Computed values

At the r2SCAN+rVV10 level, O on an outer site of S in free-standing monolayer TiS3 (remark: a lower bound, as the guest's own compounds aren't counted; not checked against measurements) shows a formation energy when neutral (Ti-rich, with O from O2 gas) of -2.81 eV and a formation energy when neutral (S-rich, with O from O2 gas) of -1.32 eV.

At the r2SCAN on HSE06 geometries level, Zr on Hf's site in monoclinic HfO2 in P21/c (charge -1, spin 1/2, about C1 symmetry, nucleus: Hf with 7 O at 2.03 to 2.24 Å, 3.34 Å from the atom with the most spin) (remark: hardly checked against measurements for such a metal; the orbital term is left out, and may be large; the isotropic part lacks core polarization) shows an isotropic ¹⁷⁷Hf hyperfine coupling a of -11.5 MHz and an axial ¹⁷⁷Hf hyperfine coupling b (A∥ = a + 2b) of 1.22 MHz.

According to HSE06, polar orthorhombic (Pca2_1) Hf₀.₅Zr₀.₅O₂, Y on 12.5% of cation sites, Ti on 6.25% of cation sites, compensating O vacancies on 3.12% of O sites (relaxed lattice parameters and positions (zero stress), one Hf₁₃Zr₁₃Y₄Ti₂O₆₂ SQS, no configurational averaging) (remark: not checked against measurements; the polar phase is strongly distorted) has a Hill bulk modulus of 207 GPa and a Hill shear modulus of 92 GPa.

At the ωB97M-V//ωB97X-D3(BJ) level, the reaction of SiHCl₃ with (CH₃)₂NNH₂ to form SiHCl₂NHN(CH₃)₂ and HCl in the gas phase shows a Eckart tunneling factor at the highest transition state (100 °C) of 1, a Eckart tunneling factor at the highest transition state (200 °C) of 1, a Eckart tunneling factor at the highest transition state (300 °C) of 1 and a Eckart tunneling factor at the highest transition state (400 °C) of 1.

At the r2SCAN level, Cl_O in amorphous In-Ga-Zn-O (In:Ga:Zn = 1:1:2) (on the O site with neighbors Zn (1.93 Å), Zn (2.01 Å), In (2.08 Å) and Zn (2.11 Å) in the pristine host) (remark: a learned potential made the glass; not checked against measurements; one site in one model) shows a reaction energy of filling the O vacancy (negative if favourable) (from ½Cl2, charge 0 when empty and +1 when filled, Fermi level at the conduction band minimum) of -1.94 eV and a reaction energy of filling the O vacancy (negative if favourable) (from ½Cl2, charge +2 when empty and +1 when filled, Fermi level at the conduction band minimum) of -2.14 eV.

According to r2SCAN, an In atom (bonded to 6 O; 3.16 Å from the defect) at an O vacancy holding two H (charge +2; as one H on metal and a hydroxyl; the missing O was bonded to 3 In and 1 Zn; nearest metals In at 2.0 Å, In at 2.3 Å, In at 2.4 Å, Zn at 2.4 Å and Zn at 3.0 Å) in amorphous InGaZnO4 (remark: not checked against measurements; a learned potential made the glass; without the cell's charged background, about 0.2 eV higher per unit of positive charge; with the core hole its sign may differ) has an initial-state In 1s binding-energy shift (relative to its element's mean in the defect-free film) of 0.22 eV and an initial-state In 1s binding-energy shift (relative to the same atom without the defect) of 0.12 eV.

According to transition-state theory on PBE0-D3(BJ), the gas-phase reaction InMe2(NEt2) → InMe2(NHEt) + C2H4 (remark: not checked against measurements) has a log10 of the high-pressure rate constant in s⁻¹ (200 °C) of -14.4, a log10 of the high-pressure rate constant in s⁻¹ (300 °C) of -9.5 and a log10 of the high-pressure rate constant in s⁻¹ (400 °C) of -6.0.

At the r2SCAN+rVV10 level, Wᵢ in hexagonal boron nitride (remark: the spin is unsure; a lower state may be missing) shows a unpaired electrons (charge +3) of 3, a unpaired electrons (charge +2) of 2, a unpaired electrons (charge +1) of 1, a unpaired electrons (charge 0) of 0.0, a local moment on the W atom (charge +3, in its PAW sphere) of 2.46 μB and a local moment on the W atom (charge +2, in its PAW sphere) of 1.64 μB.

According to rev-vdW-DF2 on r2SCAN+rVV10 geometries, the reaction B-C + HF → B-F + H-C of one molecule with one B-C bond in amorphous SiBCN containing 8 atomic percent hydrogen (modeled as Si₂₈B₂₄N₅₄C₈H₁₀) (one representative bond, d(B–C) = 1.61 Å, attacked B bound to 2 N + 1 C, leaving C to 1 B + 3 Si, angles to the bond at C = 102°, 110°, 132°) (remark: not checked against measurements; the glass is a bond-switching model; this glass's gap and easiest reactions may be those of defects) has an energy of the molecule beside the bond before it reacts (relative to the free gas and the empty glass) of -0.67 eV.

According to B3LYP-D4/C-PCM, the third transition state in the aqueous cleavage of the Ge-O bond of Ge(OH)3-OSi(OH)3 (a cluster model of SiGe's oxide) by H3PO4 (3 further explicit waters, etchant at 1 mol/L, associative path; at this point: Ge-O breaks) has a Ge-O distance (bond to the leaving group) of 2.437 Å and a magnitude of the imaginary frequency of 75 cm-1.

At the PBEsol ΔSCF on HSE06 geometries level, a Si atom (bonded to 4 O at 1.57 to 1.69 Å; 2.1 Å from the defect's centre; 0.1 Å into the amorphous SiO2 from the interface) at an O vacancy (charge +2; 2.1 Å into the amorphous SiO2 from the interface) in a stack of o-Hf₀.₅Zr₀.₅O₂(100)/a-SiO₂ heterostructure (remark: atoms' shifts narrowly missed their lab check; one small model of the interface; the alloy is an ordered stand-in; includes a wider rearrangement of the stack; the frozen core made Si's shifts 12% too large in test molecules) shows a core-level Si 2p binding-energy shift (relative to the mean line inside the amorphous SiO2 without the defect) of -0.85 eV, an initial-state part of the Si 2p shift (relative to the mean line inside the amorphous SiO2 without the defect) of -0.22 eV and a final-state (screening) part of the Si 2p shift (relative to the mean line inside the amorphous SiO2 without the defect) of -0.63 eV.

According to transition-state theory on HSE06-D3(BJ)//r2SCAN+rVV10, the reaction O-H* + Ru(EtCp)(NC4H4) → O-Ru(EtCp)* + pyrrole (Ru(EtCp)(NC4H4) = (ethylcyclopentadienyl)(pyrrolyl)ruthenium) at a full inhibitor layer of bis(dimethylamino)dimethylsilane (bound by SiMe2(NMe2)2 + H* → SiC4H12N* + C2H7N; 2.1 per nm²), less one molecule per cell, on a-SiO₂ slab with 4.1 surface OH per nm² (in-plane cell area 1.45 nm², pressure of the gas 10 Pa) (remark: not checked against measurements; no saddle was found; one patch of a glass that a learned potential made; the products lie above the transition state; the reference layer relaxed to a lower form; the slab has a lower form; with estimated vibrations) has a log10 of the reaction probability per collision (250 °C) of -10.8.

At the LAK ΔSCF on r2SCAN geometries level, a Mo atom (bonded to 1 O at 2.01 Å and 10 Mo at 2.62 to 3.25 Å; in the electrode's outer plane) in a stack of Mo(110)/a-Al₂O₃/Mo(110) MIM structure with 6.2 added oxygen atoms per nm² (remark: atoms' shifts narrowly missed their lab check; one small model of the interface; the stack has a lower, rebuilt form) shows a core-level Mo 3d5/2 binding energy (from the Fermi level, calibrated to one measured line) of 228.22 eV and a core-level Mo 3d binding-energy shift (relative to the mean line inside the electrode) of 0.11 eV.

According to HSE06, Se_N in α-trisilicon tetranitride (Wyckoff 6c, CN = 3 (Si), d_avg = 1.73 Å) has a distance from the Se atom to its nearest neighbour, Si (charge +1) of 2.17 Å, a displacement of the Se atom from the lattice site (charge +1) of 0.63 Å, a distance from the Se atom to its nearest neighbour, Si (charge -1) of 2.17 Å, a displacement of the Se atom from the lattice site (charge -1) of 0.49 Å, a distance from the Se atom to its nearest neighbour, Si (charge -3) of 2.40 Å and a displacement of the Se atom from the lattice site (charge -3) of 2.10 Å.

According to RPBE, elemental tantalum in Im3̄m, cubic (tensile loading in the [211] direction, uniaxial stress state) (remark: the same calculation in r2SCAN missed its lab check) has an ideal tensile strength (first peak of the true stress) of 13.9 GPa.

According to PBE0-D3(BJ)/SMD//B3LYP-D4, the aqueous cleavage of the Si-Si bond of Si(BH3⁻)(SiH3)(OH)-SiH3 (a cluster model of silicon with boron) by water (3 further explicit waters, in pure water, direct path with no adduct) (remark: this method missed its lab check; in ωB97M-V/SMD it lies below a neighboring minimum, so is no barrier from that side) has a Gibbs energy of the second transition state relative to the separated reactants (2 H transfers, 25 °C) of 83.7 kJ/mol.